Crystal  Symmetry  System  Method  Remark  E_surf [J m-2]
C3 Nb2 V2  No. 12  (001) surface, 14.9 Å thick layer  GGA-PBEsol  -  2.55
LaScTiIr2  I-4m2  (100) surface, 4.3 Å film  r²SCAN  -  1.34
Au1 C2 Hf4 P1  No. 187  (11-20) surface, 8.3 Å thick layer  GGA-PBEsol  -  2.30
Ag2 Al2 Ga4 Mg3  No. 164  (10-10) surface, 7.6 Å thick layer  GGA-PBEsol  -  1.07
ordered Sn0.5Ge0.5Te  No. 43  (100) surface, 19.4 Å thick layer  DFT-LDA  doubtful: it includes the strain energy of another functional's geometry  0.46
Hf2AgCu  P4mm  (110) surface, 11.7 Å film  HSE  doubtful: it includes the strain energy of another functional's geometry  1.81
Ba1 Li1 P1  No. 194  (11-20) surface, 6.7 Å thick layer  WC  doubtful: it includes the strain energy of another functional's geometry  0.89
In2 Mg1  No. 189  (10-10) surface, 4.8 Å thick layer  SG4  doubtful: it includes the strain energy of another functional's geometry  0.67
Cu2 Ni1  No. 164  (10-10) surface, 10.8 Å thick layer  EAM (force field)  -  2.51
ordered W0.625Mo0.375  No. 155  (10-10) surface, 8.2 Å thick layer  HSE  doubtful: it includes the strain energy of another functional's geometry  3.82
Al4 As3 In1 P2  No. 8  (010) surface, 4.0 Å thick layer  r²SCAN  -  0.68
In2Ga3AsSb4  Imm2  (010) surface, 4.4 Å film  SevenNet-l3i5 (machine-learned potential)  -  0.35
In1 Ir1  No. 12  (010) surface, 6.7 Å thick layer  r²SCAN  -  1.33
Ta4Ru  I4/m  (100) surface, 7.2 Å film  r²SCAN  -  2.96
Ca2ZnN2  I4/mmm  (100) surface, 7.1 Å film  DFT-LDA  -  1.47
CsHSe  P21/m  (010) surface, 11.1 Å film  HSE  -  0.15
Bi1 Ni1  No. 63  (100) surface, 3.7 Å thick layer  r²SCAN  -  0.47
PdPb2  I4/mcm  (100) surface, 17.2 Å film  HSE  doubtful: it includes the strain energy of another functional's geometry  0.58
F1 N5 Y6  No. 12  (010) surface, 5.2 Å thick layer  AM05  doubtful: it includes the strain energy of another functional's geometry  3.03
Cu1 Lu1 Si1  No. 194  (11-20) surface, 4.1 Å thick layer  GGA-PBEsol  -  1.76
Ga2 Ir3 Zn1  No. 123  (110) surface, 8.5 Å thick layer  r²SCAN+SOC  doubtful: it includes the strain energy of another functional's geometry  1.82
HfZrAg  P4/nmm  (100) surface, 6.2 Å film  MACE-MPA-0 (machine-learned potential)  -  1.54
LaRuSn3  I4mm  (100) surface, 7.1 Å film  GGA-PBEsol  -  1.06
Co1 La1 Zn1  No. 189  (10-10) surface, 12.1 Å thick layer  r²SCAN  -  1.11
Mn1 Ta4  No. 87  (100) surface, 10.8 Å thick layer  GGA-PBEsol  -  3.05
Ge1 Nb1  No. 198  (001) surface, 15.3 Å thick layer  OFR2  doubtful: it includes the strain energy of another functional's geometry  1.80
Cd5 Hg1 Te6  No. 5  (100) surface, 20.7 Å thick layer  Stillinger-Weber (force field)  -  0.59
Cu1 La1 O3  No. 40  (010) surface, 12.7 Å thick layer  vdW-DF3-opt1  doubtful: it includes the strain energy of another functional's geometry  1.16
In3 Pd2 Sc3  No. 189  (10-10) surface, 19.2 Å thick layer  PET-MAD-S 1.6 (machine-learned potential)  -  1.56
Bi2 Ni1  No. 205  (110) surface, 4.6 Å thick layer  MACE-MPA-0 (machine-learned potential)  -  0.31
S3 Sc2  No. 70  (010) surface, 7.7 Å thick layer  HISS  doubtful: it includes the strain energy of another functional's geometry  0.56
Hf3N4  C2/m  (001) surface, 16.2 Å film  HSEsol  doubtful: it includes the strain energy of another functional's geometry  1.49